Simulation summary

Mo(CH$_{2}$CHCHCH$_{2}$)$_{3}$ on Mo(110) with 11.4 preadsorbed O atoms per nm², slab area 1.75 × 10⁻¹⁴ cm² per cell
functional: rev-vdW-DF2
remark: the layer has a lower arrangement that the search missed
q$_{Bader}$(ads): -0.12 e
change in work function due to adsorption: -1.63 eV
wavenumber of the stiffest harmonic adsorbate mode: 3110 cm⁻¹

Ir(cod)Cp adsorbed on Ir(111) precovered with 1.2 (Cp) per nm², 1.61 nm² cell, cod: 1,5-cyclooctadiene
functional: rev-vdW-DF2
q$_{Bader}$(ads): 0.05 e
change in work function due to adsorption: -0.34 eV
wavenumber of the stiffest harmonic adsorbate mode: 3152 cm⁻¹

Ni(EtCp)2 adsorbed on Ni/Si-terminated NiSi(111) precovered with 2.6 H per nm², 1.54 nm² cell
functional: rev-vdW-DF2
q$_{Bader}$(ads): -0.92 e
change in work function due to adsorption: -0.59 eV
wavenumber of the stiffest harmonic adsorbate mode: 3152 cm⁻¹

Al(C$_{2}$H$_{5}$)$_{3}$_ad on the IrAl(110) facet terminated by both Al and Ir and already bearing Cl adatoms at an areal density of 6.8 nm⁻², slab area 1.02 × 10⁻¹⁴ cm² per cell
functional: rev-vdW-DF2
remark: an adsorbed state may be short-lived; it may split as it lands
q$_{Bader}$(ads): 0.52 e
change in work function due to adsorption: -0.53 eV
wavenumber of the stiffest harmonic adsorbate mode: 3049 cm⁻¹

CH$_{3}$CCHCCH$_{2}$* on Al/Cu-terminated θ-CuAl$_{2}$(101)
functional: rev-vdW-DF2
q$_{Bader}$(ads): -1.96 e
work function change upon adsorption at one adsorbate per 1.41 nm²: -0.31 eV
wavenumber of the stiffest harmonic adsorbate mode: 3010 cm⁻¹

CHF$_{3}$ on the clean Ti-terminated TiN(111) surface, undissociated, 1.08 molecules/nm²
functional: r2SCAN+rVV10
remark: the slab's magnetism is unchecked; the slab's magnetism is probably much exaggerated
total Bader charge summed over the adsorbate atoms, net of nuclear charge: -0.09 e
adsorbate-induced work function change: -0.29 eV
absolute value of the Hirshfeld magnetic moment on the adsorbate: 0.10 μ_B

AlCl2(ads) on Rh(100)
functional: rev-vdW-DF2
remark: some starts fell apart, so it may be short-lived
q$_{Bader}$(ads): 0.64 e
work function change upon adsorption at one adsorbate per 1.16 nm²: 0.44 eV
wavenumber of the stiffest harmonic adsorbate mode: 506 cm⁻¹

SiICH$_{3}$ adsorbed on the (110) facet of tetragonal-phase MoSi$_{2}$ terminated by molybdenum and silicon
functional: rev-vdW-DF2
remark: some starts fell apart, so it may be short-lived
q$_{Bader}$(ads): -0.21 e
work function change upon adsorption at one adsorbate per 1.25 nm²: -0.09 eV
wavenumber of the stiffest harmonic adsorbate mode: 3032 cm⁻¹

Ru(EtCp)2 adsorbed on Ru(10-15) precovered with 5.9 CO per nm², slab area 1.69 × 10⁻¹⁴ cm² per cell
functional: rev-vdW-DF2
remark: an adsorbate's ring lies on the surface, and has nearly left its metal
q$_{Bader}$(ads): 0.20 e
change in work function due to adsorption: -1.48 eV
wavenumber of the stiffest harmonic adsorbate mode: 3173 cm⁻¹

SiH$_{3}$ adsorbed on CsCl-type RuSi(110), Ru/Si termination, F precoverage 12.3 nm⁻², slab area 0.97 × 10⁻¹⁴ cm² per cell
functional: rev-vdW-DF2
remark: the surface itself rearranges; the layer rearranges into a lower form than its reference; may include a further rebuilding of the surface
q$_{Bader}$(ads): 0.44 e
change in work function due to adsorption: -0.52 eV
wavenumber of the stiffest harmonic adsorbate mode: 2309 cm⁻¹

Si$_{2}$H$_{6}$/IrSi(011) (b < a < c setting, Si-terminated) with 5.1 F/nm² preadsorbed, slab area 1.57 × 10⁻¹⁴ cm² per cell
functional: rev-vdW-DF2
remark: an adsorbed state may be short-lived; it may split as it lands
q$_{Bader}$(ads): 0.27 e
change in work function due to adsorption: -0.66 eV
wavenumber of the stiffest harmonic adsorbate mode: 2213 cm⁻¹

acetylacetone (enol) adsorbed on bare anatase TiO2(001), coverage 0.78 per nm², intact
functional: r2SCAN+rVV10
remark: the real surface's reconstruction is left out; the surface is metastable, as it has a lower form; at best metastable, as a reacted form is lower in r2SCAN+rVV10; a bond of the surface opens
total Bader charge summed over the adsorbate atoms, net of nuclear charge: 0.06 e
adsorption-induced vacuum level shift: -0.37 eV